DFT (r2SCAN) gives Cr4Al23 in P63/mmc (remark: without LO-TO splitting) a highest phonon wavenumber at q = 0 (without LO–TO splitting) of 438 1/cm.